DFT results

When a substrate-free ZrO₂ film 6 cation layers thick, cut parallel to the (101) plane of the tetragonal P42/nmc crystal (indexed on a 3.6 × 3.6 × 5.2 Å cell, bare, doped with 1 Ge for Zr per 45 Å² cell, dopants in the second cation layer) is calculated with r2SCAN on r2SCAN+rVV10 geometries (remark: the same calculation in r2SCAN+rVV10 missed its lab check), the segregation energy from the film's middle (negative if favorable) is -0.079 eV per Ge.
When a Pca2_1 Hf₀.₅Zr₀.₅O₂ (001) slab in vacuum (6 cation layers) (polar axis c, Hf and Zr in alternate planes, 1×2 cell, with 2 × (OH⁻ added on the positive face and H⁺ added on the negative face), doped with 1 Ge for Hf per 53 Å² cell, dopants in the outermost cation layer at the polarization's negative face) is calculated with PBEsol on r2SCAN+rVV10 geometries (remark: the same calculation in r2SCAN+rVV10 missed its lab check; includes a lasting rearrangement of the host), the segregation energy from the film's middle (negative if favorable) is -1.309 eV per Ge.